DFT results

FeCo6 (R-3), (0001) surface plane / r2SCAN (remark: on (0001), next to Co and Fe) / energy of N2's fragments side by side in r2SCAN: -0.27 eV
SmFe2Al (Pmma), (001) surface plane / r2SCAN (remark: on (001), next to Al, Fe and Sm) / energy of N2's fragments side by side in r2SCAN: -3.11 eV